Q: What does DFT-r2SCAN give for MgMnTiS4 in Imma?
A: The depth of absorption at 30.4 nm by TDDFT is 46.8 nm, the depth of absorption at 58.4 nm by TDDFT is 15.3 nm, the reflectance at 30.4 nm by TDDFT is 0.10 % and the reflectance at 58.4 nm by TDDFT is 10.7 %.